Simulation summary

Compound & Symmetry & Method & Calculated band gap E$_{g}$ [eV] \\
\hline
Ag3Pt & Pm-3m & DFT-LDA & 0.00 \\